{"compound": "Nb2Mo2C3", "space_group": "R-3m", "system": "(2,2) superlattice", "method": "r2SCAN+SOC", "remark": "doubtful: it includes the strain energy of another functional's geometry", "formation enthalpy [eV per atom]": -0.26}
{"compound": "Nb2NiPt", "space_group": "Pmm2", "system": "(1,1) superlattice", "method": "PBEsol", "DOS near EF (about ±0.4 eV) [states/eV per atom]": 0.929}
{"compound": "Rh2PtTi4", "space_group": "R-3m", "method": "PET-OMat-S (machine-learned potential)", "bulk modulus B0 [GPa]": 158}
{"compound": "HfLi2Ag2Hg", "space_group": "Cm", "method": "HISS", "average volume per atom [A^3/atom]": 18.2}
{"compound": "ZnAs2", "space_group": "I4122", "experiment": "ZnAs2 (P21/c): formation enthalpy = -7.6 kcal/mol (298 K)", "method": "PBEsol", "formation enthalpy [eV per atom]": -0.06}
{"compound": "BaAg2ZnSi", "space_group": "Imm2", "method": "r2SCAN+SOC", "DOS near EF (about ±0.4 eV) [states/eV per atom]": 0.320}
{"compound": "Ti6CN2", "space_group": "P-31m", "method": "HSE06", "computed bandgap energy [eV]": 0.00}
{"compound": "CaAg2", "space_group": "P6/mmm", "method": "AM05", "power reflection coefficient at 589 nm [%]": 66.53, "index of refraction at 589 nm": 1.746, "k (589 nm)": 3.651, "index of refraction at 193 nm": 0.935, "k (193 nm)": 1.395}
{"compound": "CoF2", "space_group": "P42/mnm", "experiment": "formation enthalpy = -692 kJ/mol (single crystal, 298 K)", "method": "LDA", "remark": "doubtful: it includes the strain energy of another functional's geometry", "formation enthalpy [eV per atom]": -1.70}
{"compound": "Sc4AuCu2Cd", "space_group": "R-3m", "method": "HSE12s", "DOS near EF (about ±0.4 eV) [states/eV per atom]": 0.550}
{"compound": "Mo6AlPt", "space_group": "P-4m2", "system": "2 + 2 superlattice", "method": "LAK", "DOS near EF (about ±0.4 eV) [states/eV per atom]": 0.739}
{"compound": "Ni3Au", "space_group": "C2/m", "method": "EAM (force field)", "bulk modulus B0 [GPa]": 139}